Computed values

At the r2SCAN level, La2Mg4IrPt [Amm2, no. 38] shows an energy width ΔE of the hyperbolic window of 0.00 eV and an avg. Im ε_inter for λ from 800 to 2500 nm of 33.
At the r2SCAN level, Co2AgZn9 [P4/mmm, no. 123] shows a maximum local spin magnetic moment μ_spin within a sphere of 1.38 μ_B.
According to r2SCAN, Rb2Ag(CO3)2 [C2/m, no. 12] has a m_e*[010] of 0.20 mₑ.
According to r2SCAN, Zr2Ag [P4/nmm, no. 129] has a NN Ag–Ag separation of 2.84 Å, a first-neighbor distance r(Zr–Ag) of 2.93 Å and a NN Zr–Zr separation of 3.12 Å.
According to r2SCAN, Y4Pt3Zn [Pmm2, no. 25] has an enthalpy of formation of -1.12 eV atom⁻¹.
According to HSE06, Cs2RbCd2Cl7 [I4/mmm, no. 139] has a calculated VBM–CBM gap of 3.88 eV.
According to r2SCAN with spin–orbit coupling, CsAgCu2S2 [C2/m, no. 12] has a spin splitting of the valence band of 0.00 meV, an α (VB spin splitting) of 0.00 eV Å, a spin splitting of the conduction band of 0.00 meV and a linear spin-splitting coefficient of the conduction band of 0.00 eV Å.
According to r2SCAN+rVV10, Mg2P2Se6 [R-3, no. 148] has a hull distance of 0.0 meV/atom, an atomization energy per atom of 3.42 eV atom⁻¹ and a D_calc of 4.06 g/cm^3.
At the r2SCAN+U level, perovskite ErCrO3 shows a largest local spin moment inside an atomic sphere, neglecting 4f moments of 2.37 μ_B, a mean spin splitting ⟨ΔE_s⟩ of the filled bands (topmost 1 eV) of 0.021 eV, an avg. spin splitting (CBM to CBM + 1 eV) of 0.015 eV and a stabilization energy of the best altermagnetic state over the best competing magnetic state of 2.2 meV per magnetic atom.
According to r2SCAN, FeCuAl2 [P4/mmm, no. 123] has a volume-specific absorption cross-section σ_abs/V of a small sphere in H₂O (400–700 nm) of 14 μm²/μm³ and a volume-specific absorption cross-section σ_abs/V of a small sphere in H₂O (700–1350 nm) of 4.6 μm²/μm³.
At the r2SCAN level, PtRh5Se8 [F-43m, no. 216] shows a first-neighbor distance r(Rh–Se) of 2.39 Å and a first-neighbor distance r(Pt–Se) of 2.43 Å.
At the r2SCAN level, Zr3Mn6P5 [Pmmn, no. 59] shows a resistivity × MFP, worst axis of 39.7 ×10⁻¹⁶ Ω m² and a spin polarization P of the electric current of 13 %.